{"formula": "Ta2CrC3", "sg": "Immm", "xc": "MACE-MPA-0 (machine-learned potential)", "bulk modulus B0 [GPa]": 308}
{"formula": "Sc3MoN", "sg": "Pm-3m", "xc": "PET-OMat-S (machine-learned potential)", "bulk modulus B0 [GPa]": 113}
{"formula": "bcc Fe", "sg": "Im-3m", "xc": "PET-OMat-S (machine-learned potential)", "bulk modulus B0 [GPa]": 123, "expt.": "bulk modulus = 160 GPa (approximate value)"}
{"formula": "Ti3Ag", "sg": "Pm-3m", "xc": "EAM (force field)", "bulk modulus B0 [GPa]": 101}
{"formula": "AgLiTaNbO6", "sg": "R3", "xc": "SevenNet-l3i5+D3(BJ) (machine-learned potential)", "bulk modulus B0 [GPa]": 85}
{"formula": "Pb3Sn", "sg": "C2/m", "xc": "r2SCAN", "bulk modulus B0 [GPa]": 45}
{"formula": "SnCSi2O8", "sg": "C2", "xc": "SevenNet-0 (machine-learned potential)", "bulk modulus B0 [GPa]": 32}
{"formula": "InGaS3", "sg": "P6_3/mmc", "xc": "PBE", "bulk modulus B0 [GPa]": 71}
{"formula": "TiWCN", "sg": "R3m", "xc": "PW91", "bulk modulus B0 [GPa]": 296}
{"formula": "HfSnS4", "sg": "P-3m1", "xc": "PBE+D3(BJ)", "bulk modulus B0 [GPa]": 38}
{"formula": "ZrPtSi", "sg": "F-43m", "xc": "PBE", "bulk modulus B0 [GPa]": 155}
{"formula": "Ga2PSb", "sg": "P-4m2", "xc": "r2SCAN", "bulk modulus B0 [GPa]": 68}